GGA-PBEsol run on WCr₃Al₂C₂ (112̄0) surface [P3m1], 7.2-Å-thick slab (remark: doubtful) finished: magnetic moment per atom = 0.32 μB/atom
PBEsol+SOC run on Mg₂CuAs₂O₈ [P1̄] finished: magnetic moment per atom = 0.08 μB/atom
BEEF-vdW run on Ta₂MnCuPt₁₂ [I4/mmm] finished: magnetic moment per atom = 0.29 μB/atom
r2SCAN-L run on Fe₄Ni [R3̄m] finished: magnetic moment per atom = 2.27 μB/atom [experimental value: Fe0.8Ni0.2 (alloy): saturation moment per atom 2.22 μB]
GAM run on VSn₂O₆ [C2/m] finished: magnetic moment per atom = 0.11 μB/atom
r²SCAN run on AgCo2NiF8, (010) film, about 10 Å thick (on the ordered crystal's own axes) (remark: not the ground state) finished: magnetic moment per atom = 0.75 μB/atom
PBEsol+U run on VAlF₅ (001) surface [Immm], 3.8-Å-thick slab finished: magnetic moment per atom = 0.43 μB/atom
HLE17 run on GdMnSb2O8 [P2] finished: magnetic moment per atom = 0.92 μB/atom
SOGGA run on Ti₃Co₂Cu (110) surface [P4/mmm], 4.2-Å-thick slab finished: magnetic moment per atom = 0.00 μB/atom
optPBE-vdW run on CaCo₂As₂ [P4/nmm] finished: magnetic moment per atom = 0.10 μB/atom
GGA-PBEsol run on Mn₃Ga₄ (101̄1) surface [R3̄m], 10.6-Å-thick slab finished: magnetic moment per atom = 1.09 μB/atom
GGA-PBEsol run on RhNiCu₂ (112̄0) surface [R3̄m], 5.1-Å-thick slab finished: magnetic moment per atom = 0.35 μB/atom
r²SCAN run on CoRuNi4Cu6 [Cm] (remark: doubtful) finished: magnetic moment per atom = 0.39 μB/atom
BLYP run on MnFe₂Ni₃ (110) surface [Amm2], 6.1-Å-thick slab finished: magnetic moment per atom = 1.76 μB/atom
HSE run on Li₆LaCeBi₄ [C2/m] finished: magnetic moment per atom = 0.08 μB/atom
GGA-PBEsol run on Fe₃Ni (0001) surface [R3̄m], 6.5-Å-thick slab finished: magnetic moment per atom = 2.17 μB/atom
HSE run on monoclinic wolframite-type CuWO₄ (remark: not the ground state) finished: magnetic moment per atom = 0.17 μB/atom
GGA-PBEsol run on PrCoGe (100) surface [P4/nmm], 6.1-Å-thick slab (remark: doubtful: the cells may be in different spin or electronic states, so their differences needn't come from the stated change) finished: magnetic moment per atom = 0.68 μB/atom
r²SCAN run on Sn2NiF6 [P-3], (10-10) surface, 20.3 Å film finished: magnetic moment per atom = 0.22 μB/atom
GGA-PBEsol run on RhCo₂Pt (100) surface [I4̄m2], 3.7-Å-thick slab finished: magnetic moment per atom = 1.37 μB/atom
GGA-PBEsol run on Fe₃Pt₄In [Pmmm] finished: magnetic moment per atom = 1.22 μB/atom
HSE run on CoPt₄, (10-11) film, approximately 7 Å thick, {733} in cubic notation, with nickel replacing the outermost platinum finished: magnetic moment per atom = 0.86 μB/atom
r²SCAN run on FeCo₃Ni₈ (101̄0) surface [P3̄1m], 7.4-Å-thick slab finished: magnetic moment per atom = 1.22 μB/atom
GGA-PBEsol run on PrAlGe (110) surface [I4₁md], 4.4-Å-thick slab finished: magnetic moment per atom = 0.75 μB/atom